* hexagonal GaScCa in P63/mmc: GGA-PBEsol wavenumber of the lowest-lying optical phonon at the Brillouin zone centre (negative if imaginary) 51.10 cm^-1
* tetragonal Pt4Zr3P4 in I-42m: r2SCAN meta-GGA electron band mass 0.25 m₀
* trigonal Tl3ClBr2 in P-3m1: MACE-MPA-0 (machine-learned potential) GH 5.61 GPa, E_VRH 15.25 GPa, elastic stiffness constant C11 25.05 GPa, elastic stiffness constant C12 12.84 GPa, elastic stiffness constant C13 15.95 GPa, elastic stiffness constant C33 23.63 GPa
* rhombohedral B5Bi2As2Sb in R3m, ε_biax = +2% in the (0001) plane: HSE06 hybrid DFT calculated band gap 0.81 eV
* tetragonal PdRuTi4 in P4/mmm: PET-OMat-S (machine-learned potential) (remark: without LO-TO splitting) maximum zone-center phonon frequency (no LO-TO splitting) 323 cm^-1
* orthorhombic SnZr2 in Cmmm: GGA-PBEsol wavenumber of the lowest-lying optical phonon at the Brillouin zone centre (negative if imaginary) 92.46 cm^-1
* zinc blende ZnO, sheared by +3.38% between the [001] and [110] axes: PET-OMat-S (machine-learned potential) E_strained − E_unstrained 2.882 meV/atom, shearing stress (τ) 2.195 GPa
* InSbSe4 in C2/m: GGA-PBEsol ΔEf -0.24 eV per atom